Computed values

We ran r²SCAN+rVV10//rev-vdW-DF2 on IrCp(CO)2 adsorbed on Si-terminated IrSi(011) (axes b < a < c) (remark: the same calculation in rev-vdW-DF2 missed its lab check) and found that its adsorbate binding energy (negative = attractive) is -2.74 eV and its formation energy w.r.t. Ir(s) + CH4(g) + H2O(g) + H2(g) is 8.88 eV.

We ran r²SCAN-D4//ωB97X-D3(BJ) on the gas-phase reaction e + WHF4 → WF4 + H⁺ + 2e (remark: not checked against measurements) and found that its thermodynamic threshold energy at 0 K is 16.03 eV.

When the loss of one H atom from adsorbed SiH2F to the Si/Ti-terminated Ti5Si3(0001) surface, leaving SiHF* and H* is calculated with RPBE//rev-vdW-DF2 (remark: the program warned about an electronic state), the activation energy from the adsorbed reactant is 0.75 eV.

We ran detailed balance with unit sticking on rev-vdW-DF2 on SiHCl3 on Ir(111) (remark: this method missed its lab check on binding energies; some starts fell apart, so it may be short-lived) and found that its log10(k_d/s⁻¹) for desorption at 200 °C is 11.6, its log10(k_d/s⁻¹) for desorption at 300 °C is 12.2 and its log10(k_d/s⁻¹) for desorption at 400 °C is 12.7.

When the reaction Ti-O + NH3 → Ti-NH2 + H-O of one molecule with one Ti-O bond in vitreous TiO2 (one bond chosen for product stability, 1.79 Å long, coordination 5 O at the attacked Ti and 2 Ti at the leaving O, angle at that O 138°) is calculated with r²SCAN on r²SCAN+rVV10 geometries (remark: barely checked against measurements; a learned potential made the glass; other bonds change too; probably about 0.2 eV too low, to judge by coupled cluster on molecules; the search is unsure in glasses with a metal; the attacked bond doesn't fully break), the E(TS) − E(free molecule) − E(empty glass) is 1.24 eV and the activation barrier ΔE‡ referenced to the molecule's most stable precursor state at the bond is 1.67 eV.

When the fourth transition state in the aqueous cleavage of the Si-O bond of Si(OH)3-OB(OH)3⁻ (a cluster model of borosilicate glass) by HF with H3O⁺ (3 further explicit waters, etchant at 1 mol/L, its parts already together, associative path; at this point: H transfer) is calculated with B3LYP-D4/C-PCM, the Si–O_LG distance (LG: leaving group) is 1.869 Å and the modulus of the imaginary frequency ω_i is 327 cm^-1.

We ran harmonic transition-state theory on optB88-vdW//rev-vdW-DF2 on the dissociation of adsorbed RhO(CH2CHCH2) into adsorbed Rh(CH2CHCH2) and O on Rh(111) (remark: the same calculation in rev-vdW-DF2 missed its lab check on barriers) and found that its log10 of the forward rate constant in s⁻¹ at 200 °C is 11.1, its log10 of the forward rate constant in s⁻¹ at 300 °C is 11.4, its log10 of the forward rate constant in s⁻¹ at 400 °C is 11.6 and its log₁₀(k_−1/s⁻¹), reverse step, per site with θ = 1 for each reacting adsorbate, T = 300 °C is 11.0.

We ran HSE06+rVV10 on r²SCAN+rVV10 geometries on isolated Ti atom on substrate-free 1H-WSe2 single layer with a same-side Se vacancy pair on nearest-neighbour sites of the upper face (remark: not checked against measurements; the top is a crossing of two electronic states) and found that its through-layer migration barrier for an atom landing on the upper face, relative to its landing site is 3.68 eV and its ΔE‡ for upward passage through the sheet, relative to the landing site on the lower face is 0.58 eV.